Calculated properties

the reaction MoF5* → MoF4* + F* on Mo(110) precovered with 3.6 C2H5 per nm², 1.12 nm² cell / harmonic transition-state theory on rev-vdW-DF2 (remark: this method missed its lab check on clean surfaces' barriers; may be too fast, as any rise to the separated fragments isn't counted) / log10(s$_{r}$) at 300 °C, with s$_{r}$ the reactive sticking coefficient without blocking by the layer: 0.0
oxygen loss from adsorbed HCOOH (HCOOH* → CHOH* + O*) on the Ru(0001) slab carrying 1.9 preadsorbed C5H4Me groups per nm², 1.59 nm² surface supercell / harmonic transition-state theory on optB88-vdW//rev-vdW-DF2 (remark: the same calculation in rev-vdW-DF2 missed its lab check on clean surfaces' barriers; any barrier to entering the layer is left out) / log10(s$_{r}$) at 300 °C, with s$_{r}$ the reactive sticking coefficient without blocking by the layer: -3.5